Calculated properties

monoclinic Fr2GeOS2 (#12) / r2SCAN+rVV10 / electrons per atom (filled shells, S 3p) 4.9 / band centre from the valence band top (filled shells, S 3p) -1.02 eV
orthorhombic BaPd2Sn5 (#71) / DFT (r2SCAN) / electrons per atom (filled shells, Ba 5p) 6.0 / band centre from the Fermi level (filled shells, Ba 5p) -14.37 eV / electrons per atom (filled shells, Pd 4d) 9.4 / band centre from the Fermi level (filled shells, Pd 4d) -3.60 eV / electrons per atom (filled shells, Sn 5s) 1.6 / band centre from the Fermi level (filled shells, Sn 5s) -7.10 eV
monoclinic C14H10N4S2 (#14) / r2SCAN+rVV10 / electrons per atom (filled shells, S 3p) 3.8 / band centre from the valence band top (filled shells, S 3p) -4.26 eV
PdCuSn2 (P-3m1) / DFT (r2SCAN) / electrons per atom (filled shells, Pd 4d) 9.3 / band centre from the Fermi level (filled shells, Pd 4d) -3.60 eV / electrons per atom (filled shells, Cu 3d) 9.7 / band centre from the Fermi level (filled shells, Cu 3d) -3.46 eV / electrons per atom (filled shells, Sn 5s) 1.5 / band centre from the Fermi level (filled shells, Sn 5s) -7.30 eV
monoclinic Ca5Ag2Sn5 (#12) / DFT (r2SCAN) / electrons per atom (filled shells, Ag 4d) 9.8 / band centre from the Fermi level (filled shells, Ag 4d) -4.95 eV / electrons per atom (filled shells, Sn 5s) 1.6 / band centre from the Fermi level (filled shells, Sn 5s) -7.12 eV / electrons per atom (filled shells, Sn 5p) 3.6 / band centre from the Fermi level (filled shells, Sn 5p) -1.87 eV
Ti6As2O (C2/m) / DFT (r2SCAN) / electrons per atom (filled shells, Ti 3d) 2.9 / band centre from the Fermi level (filled shells, Ti 3d) -1.68 eV / electrons per atom (filled shells, As 4s) 1.5 / band centre from the Fermi level (filled shells, As 4s) -12.29 eV / electrons per atom (filled shells, As 4p) 3.8 / band centre from the Fermi level (filled shells, As 4p) -4.40 eV
cubic Eu2FeH6 (#225) / DFT (r2SCAN) / electrons per atom (filled shells, H 1s) 1.1 / band centre from the valence band top (filled shells, H 1s) -5.13 eV
tetragonal Y2CuAl (#123) / DFT (r2SCAN) / electrons per atom (filled shells, Y 4d) 2.2 / band centre from the Fermi level (filled shells, Y 4d) -1.96 eV / electrons per atom (filled shells, Cu 3d) 9.7 / band centre from the Fermi level (filled shells, Cu 3d) -3.15 eV / electrons per atom (filled shells, Al 3p) 2.3 / band centre from the Fermi level (filled shells, Al 3p) -1.92 eV
Sr2AgAu6Ge (C2/m) / DFT (r2SCAN) / electrons per atom (filled shells, Ge 4p) 3.3 / band centre from the Fermi level (filled shells, Ge 4p) -3.55 eV
tetragonal ordered BaIn0.8Ga0.2 (#123) / DFT (r2SCAN) / electrons per atom (filled shells, Ga 4s) 1.7 / band centre from the Fermi level (filled shells, Ga 4s) -5.61 eV / electrons per atom (filled shells, Ga 4p) 2.6 / band centre from the Fermi level (filled shells, Ga 4p) -1.15 eV
orthorhombic BaNi2Ge (#59) / DFT (r2SCAN) / electrons per atom (filled shells, Ba 5p) 6.0 / band centre from the Fermi level (filled shells, Ba 5p) -14.09 eV / electrons per atom (filled shells, Ni 3d) 9.0 / band centre from the Fermi level (filled shells, Ni 3d) -1.92 eV / electrons per atom (filled shells, Ge 4s) 1.5 / band centre from the Fermi level (filled shells, Ge 4s) -9.37 eV
ScRhIrSi2 (I-4m2) / DFT (r2SCAN) / electrons per atom (filled shells, Si 3p) 2.9 / band centre from the Fermi level (filled shells, Si 3p) -4.52 eV
orthorhombic BaCuV2O7 (#62) / r2SCAN+U / electrons per atom (filled shells, O 2p) 4.9 / band centre from the valence band top (filled shells, O 2p) -2.44 eV
orthorhombic BaYAuSe3 (#63) / r2SCAN+rVV10 / electrons per atom (filled shells, Ba 5p) 6.0 / band centre from the valence band top (filled shells, Ba 5p) -13.11 eV / electrons per atom (filled shells, Y 4d) 1.9 / electrons per atom (filled shells, Au 5d) 9.6 / band centre from the valence band top (filled shells, Au 5d) -3.92 eV / electrons per atom (filled shells, Se 4p) 4.9
rhombohedral YMgPt4Al2 (#166) / DFT (r2SCAN) / electrons per atom (filled shells, Y 4d) 1.9 / band centre from the Fermi level (filled shells, Y 4d) -2.45 eV / electrons per atom (filled shells, Pt 5d) 9.1 / band centre from the Fermi level (filled shells, Pt 5d) -3.61 eV / electrons per atom (filled shells, Al 3p) 2.3 / band centre from the Fermi level (filled shells, Al 3p) -3.92 eV
La3BiO4Se3 (Amm2) / DFT (r2SCAN) / electrons per atom (filled shells, La 5d) 1.3 / band centre from the valence band top (filled shells, La 5d) -3.28 eV / electrons per atom (filled shells, La 4f) 0.2 / band centre from the valence band top (filled shells, La 4f) -2.51 eV / electrons per atom (filled shells, Bi 6s) 1.8 / band centre from the valence band top (filled shells, Bi 6s) -9.43 eV
rhombohedral Ba2HfTiSe6 (#166) / r2SCAN+rVV10 / electrons per atom (filled shells, Ba 5p) 6.0 / band centre from the Fermi level (filled shells, Ba 5p) -13.47 eV / electrons per atom (filled shells, Hf 5d) 2.9 / electrons per atom (filled shells, Ti 3d) 2.7 / band centre from the Fermi level (filled shells, Ti 3d) -3.09 eV / electrons per atom (filled shells, Se 4p) 4.8
hexagonal YZnIn (#187) / DFT (r2SCAN) / electrons per atom (filled shells, Y 4d) 2.3 / band centre from the Fermi level (filled shells, Y 4d) -1.93 eV / electrons per atom (filled shells, Zn 3d) 9.9 / band centre from the Fermi level (filled shells, Zn 3d) -7.46 eV / electrons per atom (filled shells, In 5s) 1.2 / band centre from the Fermi level (filled shells, In 5s) -6.16 eV
CsBaPTe4 (P21/m) / r2SCAN+rVV10 / electrons per atom (filled shells, Te 5s) 1.9 / band centre from the valence band top (filled shells, Te 5s) -10.33 eV / electrons per atom (filled shells, Te 5p) 4.6 / band centre from the valence band top (filled shells, Te 5p) -1.79 eV
trigonal Rb3Ca2PbF9 (#164) / DFT (r2SCAN) / electrons per atom (filled shells, F 2p) 5.8 / band centre from the valence band top (filled shells, F 2p) -2.57 eV
orthorhombic MgV4O10 (#25) / r2SCAN+U / electrons per atom (filled shells, V 3d) 2.9 / band centre from the valence band top (filled shells, V 3d) -4.52 eV / electrons per atom (filled shells, O 2p) 4.8 / band centre from the valence band top (filled shells, O 2p) -4.17 eV
tetragonal Li2Ti2Ir2GaSi (#115) / DFT (r2SCAN) / electrons per atom (filled shells, Ti 3d) 2.9 / band centre from the Fermi level (filled shells, Ti 3d) -1.71 eV / electrons per atom (filled shells, Ir 5d) 8.0 / band centre from the Fermi level (filled shells, Ir 5d) -3.02 eV / electrons per atom (filled shells, Ga 4s) 1.2 / band centre from the Fermi level (filled shells, Ga 4s) -6.97 eV
monoclinic K3Am(PO4)2 (#11) / DFT (r2SCAN) / electrons per atom (filled shells, K 3p) 6.0 / band centre from the valence band top (filled shells, K 3p) -13.11 eV / electrons per atom (filled shells, Am 6d) 1.1 / band centre from the valence band top (filled shells, Am 6d) -4.97 eV / electrons per atom (filled shells, Am 5f) 6.2 / band centre from the valence band top (filled shells, Am 5f) -0.69 eV
tetragonal Cu4ScSe4 (#121) / DFT (r2SCAN) / electrons per atom (filled shells, Cu 3d) 9.7 / band centre from the Fermi level (filled shells, Cu 3d) -2.06 eV / electrons per atom (filled shells, Sc 3d) 2.0 / band centre from the Fermi level (filled shells, Sc 3d) -2.64 eV / electrons per atom (filled shells, Se 4p) 4.8 / band centre from the Fermi level (filled shells, Se 4p) -3.28 eV
orthorhombic La2NiN3 (#71) / DFT (r2SCAN) / electrons per atom (filled shells, N 2p) 3.9 / band centre from the Fermi level (filled shells, N 2p) -2.37 eV
C6H6O3 (P-1) / r2SCAN+rVV10 / electrons per atom (filled shells, C 2p) 2.5 / band centre from the valence band top (filled shells, C 2p) -5.49 eV / electrons per atom (filled shells, H 1s) 0.6 / band centre from the valence band top (filled shells, H 1s) -5.98 eV / electrons per atom (filled shells, O 2p) 4.3 / band centre from the valence band top (filled shells, O 2p) -4.67 eV
tetragonal LaNiRhGe2 (#119) / DFT (r2SCAN) / electrons per atom (filled shells, Rh 4d) 8.3 / band centre from the Fermi level (filled shells, Rh 4d) -2.94 eV / electrons per atom (filled shells, Ge 4s) 1.4 / band centre from the Fermi level (filled shells, Ge 4s) -9.18 eV / electrons per atom (filled shells, Ge 4p) 2.9 / band centre from the Fermi level (filled shells, Ge 4p) -3.34 eV
SrAu12 (I4/mmm) / DFT (r2SCAN) / electrons per atom (filled shells, Au 5d) 9.8 / band centre from the Fermi level (filled shells, Au 5d) -4.25 eV
tetragonal Ni5Zn2AlB2 (#127) / DFT (r2SCAN) / electrons per atom (filled shells, B 2p) 2.9 / band centre from the Fermi level (filled shells, B 2p) -5.08 eV
Y3Au4 (R-3) / DFT (r2SCAN) / electrons per atom (filled shells, Y 4d) 2.1 / band centre from the Fermi level (filled shells, Y 4d) -2.71 eV / electrons per atom (filled shells, Au 5d) 9.6 / band centre from the Fermi level (filled shells, Au 5d) -5.02 eV
La3Pt2Sn4 (C2/m) / DFT (r2SCAN) / electrons per atom (filled shells, La 5d) 2.1 / band centre from the Fermi level (filled shells, La 5d) -2.33 eV / electrons per atom (filled shells, La 4f) 0.2 / band centre from the Fermi level (filled shells, La 4f) -1.75 eV / electrons per atom (filled shells, Pt 5d) 9.0 / band centre from the Fermi level (filled shells, Pt 5d) -3.33 eV
monoclinic Ca4SiI4 (#12) / r2SCAN+rVV10 / electrons per atom (filled shells, Si 3p) 4.6 / band centre from the valence band top (filled shells, Si 3p) -0.82 eV / electrons per atom (filled shells, I 5p) 5.7 / band centre from the valence band top (filled shells, I 5p) -4.40 eV